Relaxed structures from a DFT study of the etch step F(g) → F (on its neighbour Si), with none of the surface's bonds parted (the first reaction of F• near the Ge-Si back bond of (*Ge)(*Si)GeF2; once the site has reacted with 1 F2) on Si0.5Ge0.5(100)-(2×1), with one F on each dimer atom

They can include metastable forms and reference structures, such as a clean host or a free molecule. Learned potentials proposed many of the starting structures, and made any amorphous part.

A slab (F10Ge28H16Si28), relaxed in r2SCAN+rVV10 with the first 32 atoms held:
82
Lattice="11.0667 0 0 0 11.0667 0 0 0 22.5" pbc="T T F"
H 3.598 0.842 6.015
H 9.121 0.841 6.005
H 4.704 1.916 6.021
H 10.257 1.954 6.036
H 0.807 3.582 6.037
H 6.372 3.599 6.016
H 1.93 4.685 6.029
H 7.483 4.721 6.046
H 9.133 6.326 6.044
H 3.584 6.371 6
H 4.724 7.489 6.036
H 10.237 7.505 6.044
H 0.831 9.102 6.049
H 6.342 9.119 6.042
H 1.928 10.234 6.016
H 7.467 10.225 6.018
Ge 2.767 0 6.959
Ge 8.3 0 6.959
Si 0 2.767 6.959
Ge 5.533 2.767 6.959
Ge 2.767 5.533 6.959
Si 8.3 5.533 6.959
Si 0 8.3 6.959
Si 5.533 8.3 6.959
Si 1.383 1.383 8.343
Ge 6.917 1.383 8.343
Si 4.15 4.15 8.343
Ge 9.683 4.15 8.343
Si 1.383 6.917 8.343
Si 6.917 6.917 8.343
Ge 4.15 9.683 8.343
Ge 9.683 9.683 8.343
Si 2.734 2.792 9.673
Si 0.044 5.529 9.699
Ge 5.537 5.529 9.731
Ge 2.755 8.275 9.741
Si 8.276 8.293 9.684
Si 5.533 11.056 9.711
Ge 11.064 0.045 9.764
Ge 8.324 2.748 9.786
Ge 4.108 1.373 11.028
Ge 9.683 6.915 11.027
Si 1.374 4.135 11.085
Si 6.935 4.16 11.086
Si 1.399 9.696 11.062
Ge 6.904 9.663 11.112
Si 9.706 1.405 11.214
Ge 4.157 6.919 11.221
Ge 5.531 2.77 12.411
Si 8.291 5.545 12.389
Ge 0.015 8.355 12.431
Si 2.735 11.033 12.41
Si 0.041 2.8 12.518
Ge 2.721 5.464 12.587
Si 5.568 8.315 12.594
Ge 8.302 11.053 12.577
Si 1.421 1.353 13.789
Si 6.958 6.845 13.844
Si 4.167 9.792 13.825
Ge 9.666 4.216 13.86
Ge 1.266 6.902 13.941
Si 9.711 9.644 13.894
Ge 6.849 1.4 13.954
Ge 4.217 4.113 13.975
Si 11.032 0.074 15.11
Ge 3.259 2.184 15.111
Ge 7.765 3.334 15.109
Si 6.053 5.1 15.137
Ge 8.786 7.776 15.09
Ge 2.941 8.199 15.132
Si 5.021 0.457 15.153
Si 10.51 6.017 15.178
F 4.193 6.962 15.331
F 10.057 1.085 15.857
F 0.816 10.366 16.204
F 5.37 0.006 16.638
F 2.722 2.552 16.727
F 5.841 5.403 16.682
F 10.872 5.616 16.673
F 8.295 8.234 16.697
F 8.177 3.016 16.768
F 2.671 8.563 16.788

A slab (F10Ge28H16Si28), relaxed in r2SCAN+rVV10 with the first 32 atoms held:
82
Lattice="11.0667 0 0 0 11.0667 0 0 0 25" pbc="T T F"
H 3.598 0.842 6.015
H 9.121 0.841 6.005
H 4.704 1.916 6.021
H 10.257 1.954 6.036
H 0.807 3.582 6.037
H 6.372 3.599 6.016
H 1.93 4.685 6.029
H 7.483 4.721 6.046
H 9.133 6.326 6.044
H 3.584 6.371 6
H 4.724 7.489 6.036
H 10.237 7.505 6.044
H 0.831 9.102 6.049
H 6.342 9.119 6.042
H 1.928 10.234 6.016
H 7.467 10.225 6.018
Ge 2.767 0 6.959
Ge 8.3 0 6.959
Si 0 2.767 6.959
Ge 5.533 2.767 6.959
Ge 2.767 5.533 6.959
Si 8.3 5.533 6.959
Si 0 8.3 6.959
Si 5.533 8.3 6.959
Si 1.383 1.383 8.343
Ge 6.917 1.383 8.343
Si 4.15 4.15 8.343
Ge 9.683 4.15 8.343
Si 1.383 6.917 8.343
Si 6.917 6.917 8.343
Ge 4.15 9.683 8.343
Ge 9.683 9.683 8.343
Si 2.734 2.792 9.673
Si 0.044 5.529 9.699
Ge 5.537 5.529 9.731
Ge 2.755 8.275 9.741
Si 8.276 8.293 9.684
Si 5.533 11.056 9.711
Ge 11.064 0.045 9.764
Ge 8.324 2.748 9.786
Ge 4.108 1.373 11.028
Ge 9.683 6.916 11.028
Si 1.374 4.135 11.085
Si 6.934 4.16 11.086
Si 1.398 9.696 11.062
Ge 6.904 9.663 11.112
Si 9.706 1.405 11.214
Ge 4.157 6.919 11.221
Ge 5.531 2.77 12.411
Si 8.291 5.545 12.389
Ge 0.015 8.356 12.432
Si 2.735 11.032 12.409
Si 0.041 2.8 12.517
Ge 2.721 5.464 12.587
Si 5.567 8.315 12.594
Ge 8.302 11.053 12.577
Si 1.421 1.354 13.788
Si 6.958 6.845 13.844
Si 4.166 9.792 13.825
Ge 9.666 4.216 13.86
Ge 1.266 6.902 13.941
Si 9.711 9.645 13.894
Ge 6.849 1.399 13.954
Ge 4.217 4.114 13.975
Si 11.034 0.074 15.11
Ge 3.259 2.184 15.111
Ge 7.765 3.334 15.109
Si 6.053 5.1 15.138
Ge 8.786 7.776 15.09
Ge 2.941 8.199 15.132
Si 5.02 0.456 15.153
Si 10.511 6.016 15.178
F 4.193 6.961 15.329
F 10.061 1.084 15.861
F 0.822 10.362 16.199
F 5.37 0.005 16.638
F 2.72 2.55 16.726
F 5.842 5.404 16.682
F 10.873 5.614 16.673
F 8.295 8.234 16.698
F 8.177 3.016 16.768
F 2.673 8.56 16.79

A slab (F11Ge28H16Si28), relaxed in r2SCAN+rVV10 with the first 32 atoms held:
83
Lattice="11.0667 0 0 0 11.0667 0 0 0 25" pbc="T T F"
H 3.598 0.842 6.015
H 9.121 0.841 6.005
H 4.704 1.916 6.021
H 10.257 1.954 6.036
H 0.807 3.582 6.037
H 6.372 3.599 6.016
H 1.93 4.685 6.029
H 7.483 4.721 6.046
H 9.133 6.326 6.044
H 3.584 6.371 6
H 4.724 7.489 6.036
H 10.237 7.505 6.044
H 0.831 9.102 6.049
H 6.342 9.119 6.042
H 1.928 10.234 6.016
H 7.467 10.225 6.018
Ge 2.767 0 6.959
Ge 8.3 0 6.959
Si 0 2.767 6.959
Ge 5.533 2.767 6.959
Ge 2.767 5.533 6.959
Si 8.3 5.533 6.959
Si 0 8.3 6.959
Si 5.533 8.3 6.959
Si 1.383 1.383 8.343
Ge 6.917 1.383 8.343
Si 4.15 4.15 8.343
Ge 9.683 4.15 8.343
Si 1.383 6.917 8.343
Si 6.917 6.917 8.343
Ge 4.15 9.683 8.343
Ge 9.683 9.683 8.343
Si 2.733 2.79 9.666
Si 0.049 5.526 9.701
Ge 5.547 5.524 9.721
Ge 2.758 8.268 9.739
Si 8.281 8.291 9.685
Si 5.538 11.061 9.715
Ge 11.062 0.046 9.761
Ge 8.319 2.741 9.794
Ge 4.108 1.396 11.042
Ge 9.692 6.913 11.034
Si 1.38 4.127 11.092
Si 6.915 4.16 11.112
Si 1.397 9.689 11.058
Ge 6.907 9.665 11.114
Si 9.713 1.411 11.225
Ge 4.174 6.908 11.213
Si 8.304 5.536 12.393
Ge 0.03 8.346 12.437
Si 2.736 11.029 12.392
Si 0.05 2.798 12.54
Ge 5.473 2.823 12.458
Ge 2.772 5.426 12.572
Si 5.576 8.305 12.587
Ge 8.299 11.065 12.572
Si 1.431 1.328 13.789
Si 6.961 6.827 13.831
Si 4.163 9.783 13.794
Ge 9.67 4.216 13.883
Si 9.706 9.634 13.898
Ge 6.821 1.432 13.966
Ge 1.306 6.877 13.961
Ge 3.923 4.307 14.51
Si 11.034 0.06 15.112
Ge 7.754 3.348 15.138
Ge 8.789 7.754 15.09
Ge 2.979 8.195 15.144
Si 5.038 0.401 15.151
Ge 3.247 2.063 15.202
Si 6.074 5.145 15.23
Si 10.536 6.013 15.199
F 4.382 7.131 15.346
F 2.685 5.054 15.615
F 10.065 1.083 15.849
F 0.809 10.339 16.202
F 5.425 10.969 16.61
F 10.85 5.623 16.702
F 8.292 8.232 16.689
F 2.634 2.147 16.83
F 8.173 2.99 16.786
F 6.064 5.565 16.763
F 2.688 8.57 16.791

A slab (F11Ge28H16Si28), relaxed in r2SCAN+rVV10 with the first 32 atoms held:
83
Lattice="11.0667 0 0 0 11.0667 0 0 0 25" pbc="T T F"
H 3.598 0.842 6.015
H 9.121 0.841 6.005
H 4.704 1.916 6.021
H 10.257 1.954 6.036
H 0.807 3.582 6.037
H 6.372 3.599 6.016
H 1.93 4.685 6.029
H 7.483 4.721 6.046
H 9.133 6.326 6.044
H 3.584 6.371 6
H 4.724 7.489 6.036
H 10.237 7.505 6.044
H 0.831 9.102 6.049
H 6.342 9.119 6.042
H 1.928 10.234 6.016
H 7.467 10.225 6.018
Ge 2.767 0 6.959
Ge 8.3 0 6.959
Si 0 2.767 6.959
Ge 5.533 2.767 6.959
Ge 2.767 5.533 6.959
Si 8.3 5.533 6.959
Si 0 8.3 6.959
Si 5.533 8.3 6.959
Si 1.383 1.383 8.343
Ge 6.917 1.383 8.343
Si 4.15 4.15 8.343
Ge 9.683 4.15 8.343
Si 1.383 6.917 8.343
Si 6.917 6.917 8.343
Ge 4.15 9.683 8.343
Ge 9.683 9.683 8.343
Si 5.524 0 9.727
Si 2.746 2.775 9.688
Si 0.042 5.532 9.706
Ge 5.537 5.533 9.724
Ge 2.734 8.297 9.749
Si 8.269 8.294 9.688
Ge 0.019 0.033 9.785
Ge 8.324 2.743 9.785
Ge 9.683 6.925 11.027
Ge 4.07 1.322 11.075
Si 1.376 4.132 11.073
Si 6.937 4.161 11.066
Si 1.457 9.741 11.126
Ge 6.893 9.665 11.113
Si 9.697 1.395 11.21
Ge 4.151 6.938 11.187
Ge 5.517 2.785 12.387
Si 8.307 5.518 12.386
Ge 0.003 8.389 12.424
Si 0.057 2.773 12.517
Ge 2.712 5.494 12.565
Si 5.56 8.296 12.595
Si 2.897 10.899 12.587
Ge 8.284 11.052 12.612
Si 1.454 1.317 13.744
Ge 9.694 4.196 13.844
Si 6.976 6.834 13.811
Ge 6.809 1.425 13.939
Ge 4.219 4.163 13.937
Ge 1.26 6.932 13.9
Si 9.709 9.654 13.927
Si 4.545 9.649 14.275
Si 0 0.092 15.117
Ge 3.165 2.312 15.101
Ge 7.756 3.36 15.109
Si 6.052 5.128 15.141
Ge 8.779 7.765 15.098
Si 10.521 6.022 15.169
Ge 2.931 8.127 15.241
Si 4.952 0.68 15.301
F 5.762 9.134 15.336
F 4.017 6.737 15.445
F 10.102 1.104 15.876
F 0.87 10.381 16.195
F 2.566 2.766 16.671
F 5.878 5.418 16.69
F 10.909 5.611 16.651
F 8.324 8.158 16.727
F 5.364 0.518 16.826
F 8.173 3.018 16.758
F 2.458 8.338 16.88
